Simulation summary

Calculations on GaAl3P4 (space group P-43m) with DFT (r2SCAN) yield a Fröhlich effective mass for holes of 0.68 m_e and a Fröhlich effective mass for electrons of 0.64 m_e.
Calculations on Gd2Ge2O7 (space group C2/m) with DFT (r2SCAN) (remark: has imaginary modes) yield a wavenumber of the most imaginary phonon mode of -59 cm⁻¹, an upper limit of the phonon spectrum of 983 cm⁻¹ and a highest zone-center longitudinal optical phonon frequency of 983 cm⁻¹.
Calculations on Rb2Cr2O7 (space group C2/c) with DFT (r2SCAN) yield a constant-volume specific heat (Cv, 298 K) of 0.532 J g⁻¹ K⁻¹.
Calculations on CuFeAlO$_4$ (space group No. 91) with r2SCAN+U yield a single-axis rms displacement u$_{rms}$ (Cu, 298 K) of 0.101 Å, a single-axis rms displacement u$_{rms}$ (Fe, 298 K) of 0.069 Å, a single-axis rms displacement u$_{rms}$ (Al, 298 K) of 0.064 Å and a single-axis rms displacement u$_{rms}$ (O, 298 K) of 0.069 Å.
Calculations on CaAg2GeSe4 (space group I222) with r2SCAN+rVV10 (remark: has imaginary modes) yield a wavenumber of the most imaginary phonon mode of -41 cm⁻¹.
Calculations on TaIrSi (space group No. 62) with r2SCAN + SOC (remark: The undoped crystal's own electrons and holes change the coefficient by 10 μV/K or more up to 10²¹ per cm³ at 300 K, up to 10²¹ at 600 K and up to 10²¹ at 900 K, and the second set's often at heavier doping and lower temperature too. Those values, of which some even have their sign reversed, hang on the overlap, and on giving electrons and holes the same relaxation time. HSE06 gives these bands no gap) yield an intrinsic S at room temperature (DOS scattering model) of -3 uV/K, an intrinsic S at T = 600 K (DOS scattering model) of -8 uV/K and an intrinsic S at T = 900 K (DOS scattering model) of -9 uV/K.
With r2SCAN + SOC, we obtain for PrAgSn (space group No. 186) (remark: The undoped crystal's own electrons and holes change the coefficient by 10 μV/K or more up to 10²⁰ per cm³ at 300 K, up to 10²⁰ at 600 K and up to 10²⁰ at 900 K, and the second set's often at heavier doping and lower temperature too. Those values, of which some even have their sign reversed, hang on the overlap, and on giving electrons and holes the same relaxation time. r2SCAN can close a real gap. In the DFT code and without spin-orbit coupling, HSE06 gives these bands no gap) an intrinsic Seebeck coefficient along the a axis at room temperature of -17 uV/K, an intrinsic Seebeck coefficient along the a axis at 600 K of -24 uV/K, an intrinsic Seebeck coefficient along the a axis at 900 K of -25 uV/K, a c-axis Seebeck coefficient α$_c$ (undoped, T = 300 K) of -40 uV/K, a c-axis Seebeck coefficient α$_c$ (undoped, T = 600 K) of -62 uV/K and a c-axis Seebeck coefficient α$_c$ (undoped, T = 900 K) of -62 uV/K.
Calculations on BaZn (space group No. 221) with DFT (r2SCAN) yield a single-axis rms displacement u$_{rms}$ (Ba, 298 K) of 0.133 Å and a single-axis rms displacement u$_{rms}$ (Zn, 298 K) of 0.169 Å.